{"compound": "V5CN4", "space_group": "R-3m", "system": "-1% biaxial strain in the (11-20) plane", "method": "PBEsol", "calculated band gap [eV]": 0.0}
{"compound": "AlGaSb2", "space_group": "R3m", "system": "under +1.12% shear between [1-100] and [11-20]", "method": "PBE0@PBE", "calculated band gap [eV]": 1.5}
{"compound": "InCo2Ge", "space_group": "Fm-3m", "method": "PBE", "volume per atom [Å3/atom]": 14}
{"compound": "AlGa3N2P2", "space_group": "P3m1", "system": "+2.4% biaxial strain in the (0001) plane, other dimensions held", "method": "LDA", "density of states at the Fermi level [states/eV per atom]": 0.107}